Computed values

compound & space group & case & functional & remark & result \\
\hline
HfGeO$_4$ & #88 & substitutional N on the O site (N$_{O}$) & HSE06 hybrid DFT & further charges may be stable & E(-/0) - E$_{VBM}$ 2.33 eV; E$_{CBM}$ - E(-/0) 3.92 eV \\
Cu$_3$Tb$_3$Sb$_4$ & #220 & Tb monovacancy (V$_{Tb}$) & r2SCAN with HSE06 band edges & 4f levels left out & E(-/0) - E$_{VBM}$ 0.01 eV; E$_{CBM}$ - E(-/0) 0.56 eV; E(2-/-) - E$_{VBM}$ 0.05 eV; E$_{CBM}$ - E(2-/-) 0.52 eV; E(3-/2-) - E$_{VBM}$ 0.12 eV; E$_{CBM}$ - E(3-/2-) 0.46 eV \\
CuBaSeF & #129 & antisite Se on the F sublattice (Se$_{F}$) & HSE06 hybrid DFT & - & E(-/0) - E$_{VBM}$ 0.10 eV; E$_{CBM}$ - E(-/0) 2.45 eV \\
ZnSn2O5 & Cmcm & F on O's site, site 8f at 0 0.05 0.11 & r2SCAN with HSE06 band edges & - & E(0/+) - E$_{VBM}$ 2.72 eV; E$_{CBM}$ - E(0/+) 0.02 eV \\
DyMoO4Cl & C2/m & Cl on O's site, site 8j at 0.2 0.31 0.15 & HSE06 hybrid DFT & 4f levels left out & E(0/+) - E$_{VBM}$ 2.27 eV; E$_{CBM}$ - E(0/+) 1.53 eV \\
In3AlO6 & R-3 & Mg on In's site & r2SCAN with HSE06 band edges & - & E(-/0) - E$_{VBM}$ 1.10 eV; E$_{CBM}$ - E(-/0) 2.24 eV \\
In$_2$TeSe$_2$ & #109 & substitutional F on the Te site (F$_{Te}$) & r2SCAN+rVV10 with HSE06 band edges & - & E(-/+) - E$_{VBM}$ 1.12 eV; E$_{CBM}$ - E(-/+) 1.08 eV \\
La2AgP2O & C2/m & F on O's site & r2SCAN with HSE06 band edges & further charges may be stable & E(0/+) - E$_{VBM}$ 0.57 eV; E$_{CBM}$ - E(0/+) 0.01 eV \\